First-principles data

crystal	system	method	remark	result
interstitial O in amorphous In-Ga oxide (In:Ga = 1:5)	mean over sites	HISS + transition-state theory with r2SCAN prefactors	a learned potential made the glass; not checked against measurements; a lower hop is often missed	log10 k_hop for the excess oxide ion by its lowest-barrier hop, k in s⁻¹, q = -2, 100 °C -0.1; log10 k_hop for the excess oxide ion by its lowest-barrier hop, k in s⁻¹, q = -2, 250 °C 3.8; log10 k_hop for the excess oxide ion by its lowest-barrier hop, k in s⁻¹, q = -2, 400 °C 5.9
amorphous indium gallium zinc oxide (In:Ga:Zn = 1:4:1 in atomic ratio) with interstitial oxygen	per-site values, averaged	r2SCAN + transition-state theory	a learned potential made the glass; not checked against measurements; it may sooner change its charge at most sites; a lower hop is often missed	log10 of the O-O bond-switching rate per second to another O pair over the lowest barrier, charge 0, T = 100 °C -0.8; log10 of the O-O bond-switching rate per second to another O pair over the lowest barrier, charge 0, T = 250 °C 3.1; log10 of the O-O bond-switching rate per second to another O pair over the lowest barrier, charge 0, T = 400 °C 5.3
amorphous indium gallium zinc oxide (In:Ga:Zn = 5:1:3 in atomic ratio) with interstitial chlorine	per-site values, averaged	r2SCAN + transition-state theory	a learned potential made the glass; not checked against measurements; a lower hop is often missed; one hop doesn't show how mobile it is	log10 of the lowest-barrier Cl jump rate, s⁻¹, charge state -1, T = 100 °C -6.5; log10 of the lowest-barrier Cl jump rate, s⁻¹, charge state -1, T = 250 °C -0.8; log10 of the lowest-barrier Cl jump rate, s⁻¹, charge state -1, T = 400 °C 2.4
low-density a-InGaZnO4 (5.53 g/cm³) with interstitial H	per-site values, averaged	DD-PBE0 + transition-state theory with r2SCAN prefactors	a learned potential made the glass; not checked against measurements; leaves out hops that are too fast for the theory, which lowers the mean	log10 of the proton hop rate (s⁻¹) to another O, lowest-barrier hop, charge state +1, 400 °C 7.8